1. P substituting for Ni at the Σ5 (210)[001] symmetric tilt grain boundary in NiAl with the CsCl structure, 1 solute atom per 0.73 nm²: r2SCAN meta-GGA (remark: not checked against measurements) segregation energy at the most stable site, relative to a substitutional site in bulk NiAl (negative = favorable segregation) -1.49 eV